Simulation summary

Crystal, Symmetry, Functional, Remark, Magnetic moment [μ_B/atom]
Nb5VTe4, P4/mmm, r2SCAN+rVV10, the magnetic order is undecided, 0.0